Task: estimate the r²SCAN result for B2 La1 O6 Sc1 (No. 5).
Answer: volume 11.7 Å³ per atom